Computed values

We ran DFT-HSE06 on Nb2TaSi2 [P4/mbm] and found that its ΔH_f is -0.8 eV per atom.
When Mg2Cd4ZnSe7 [R3m] is calculated with PET-MAD-S 1.6+D3(BJ) (machine-learned potential), the ΔH_f is -1.0 eV per atom.